Sr2NbMoO6 (space group I4/m, #87) by r²SCAN+rVV10 => net spin moment 0.00 μB per atom
AcRu2Ga2 (space group I4/mmm) by DFT (PBEsol) => crystal density 9.92 g/cm3, total density of states (TDOS) at EF 0.69 per eV per atom
Na2PtAs (space group Cmcm, #63) by the RPA on formation and cohesion (on PBEsol's orbitals) => ACFDT-RPA formation energy -0.49 eV/atom
Rb3Ni6S8 (space group Amm2, #38) by r²SCAN+rVV10 => crystal density 3.74 g/cm3, energy relative to competing phases 39 meV/atom, energy of cohesion 4.09 eV/atom, total density of states (TDOS) at EF 0.53 per eV per atom
K2CuCoF6 (space group P42/mcm, #132) by r²SCAN+U => degree of spin polarisation of a current flowing in the best direction 0.0 %, largest altermagnetic splitting between spin-up and spin-down bands 0.00 eV, mean altermagnetic band splitting 0.000 eV, energy by which the lowest altermagnetic ordering is favored over its best non-AM competitor -2.8 meV per magnetic atom
SmNi2Sn2 (space group P21/m, #11) by DFT (PBE) => incompressibility 97 GPa
Hf3TeSe2S3 (space group Cm, #8) by r²SCAN+rVV10 => formation energy per atom -1.56 eV/atom
vanadium dioxyfluoride (space group C2, #5) by hybrid DFT (HSE06) => calculated minimum vertical gap between the valence and conduction bands 3.28 eV
K3Mo4O12 (space group P4/mmm) by DFT (r2SCAN) => crystal density 4.89 g/cm3, energy of cohesion 5.31 eV/atom, total density of states (TDOS) at EF 0.197 per eV per atom
K2CrF4 (space group P21/c) by r²SCAN+U+rVV10 => crystal density 3.02 g/cm3, energy relative to competing phases 78 meV/atom
BaAgSF (space group P4/nmm, #129) by hybrid DFT (HSE06) => net spin moment 0.00 μB per atom
CaLa3C (space group P-3m1, #164) by r²SCAN+rVV10 => crystal density 4.90 g/cm3, energy of cohesion 4.63 eV/atom
cobalt hydroxybromide (space group R-3m, #166) by DFT (PBE) => calculated E_gap 0.42 eV
NaMnTiBr6 (space group P312, #149) by r²SCAN+U+rVV10 (remark: the magnetic order is undecided) => net spin moment 0.00 μB per atom
Rb2NaNiF6 (space group I4/mmm) by r²SCAN+U => formation energy per atom -2.67 eV/atom
CeAu6Sb (space group Fm-3m, #225) by DFT (r2SCAN) => maximum local magnetic moment 1.02 μB, net magnetization 0.00 T
LiMnP (space group P4/nmm, #129) by r²SCAN+rVV10 => volume per atom 16.1 Å3/atom
ZrNbGe (space group P4/nmm) by DFT (r2SCAN) => net spin moment 0.00 μB per atom
Mg2WN3 (space group C2/c, #15) by DFT (r2SCAN) => net spin moment 0.00 μB per atom
TiMn2Pd3Sb3 (space group Imm2, #44) by r²SCAN+rVV10 => formation energy per atom -0.54 eV/atom
TlNi2SbTe2 (space group P63/mmc, #194), NSP calculation by DFT (r2SCAN) => crystal density 8.28 g/cm3, energy of cohesion 3.32 eV/atom, total density of states (TDOS) at EF 0.616 per eV per atom
Ba3O(CO4) (space group I4/mcm) by DFT (r2SCAN) => crystal density 6.03 g/cm3, energy relative to competing phases 57 meV/atom, energy of cohesion 5.63 eV/atom
KTlTeCl6 (space group P312, #149) by r²SCAN+rVV10 => crystal density 3.24 g/cm3, energy relative to competing phases 68 meV/atom, energy of cohesion 2.73 eV/atom
VRe (space group Pm-3m, #221) by DFT (PBE) => G 140.9 GPa, modulus of elasticity in tension 363 GPa
LaNi2O4 (space group I41/a, #88) by DFT (PBE) => maximum local magnetic moment 0.40 μB, net magnetization 0.14 T, absolute spin polarisation at the Fermi level 100 %, lowest energy among non-FM spin configurations, referenced to FM 15 meV per magnetic atom
CsFe(CO3)2 (space group R-3, #148) by hybrid DFT (HSE06) => maximum local magnetic moment 4.10 μB, net magnetization 0.00 T, lowest energy among non-FM spin configurations, referenced to FM -17 meV per magnetic atom
vacancy-ordered double perovskite Rb2TiCl6 (space group Fm-3m) by DFT (PBE) => formation energy per atom -1.86 eV/atom [observed: formation enthalpy = -1767 kJ/mol, or -2.035 eV/atom]
NiRhP (space group Pnma, #62) by DFT (r2SCAN) => formation energy per atom -0.67 eV/atom
barium ditelluride (space group I4/mmm, #139) by DFT (PBE) => net spin moment 0.00 μB per atom
LiThRhSn (space group F-43m) by DFT (r2SCAN) => crystal density 9.59 g/cm3, energy relative to competing phases 50 meV/atom, energy of cohesion 4.80 eV/atom
Li2MgH4 (space group Imma, #74) by DFT (r2SCAN) => crystal density 1.02 g/cm3, energy relative to competing phases 14 meV/atom, energy of cohesion 2.40 eV/atom
Cs4CdNi3F12 (space group R-3m, #166) by DFT (PBE) => crystal density 4.96 g/cm3, energy relative to competing phases 3 meV/atom, energy of cohesion 3.83 eV/atom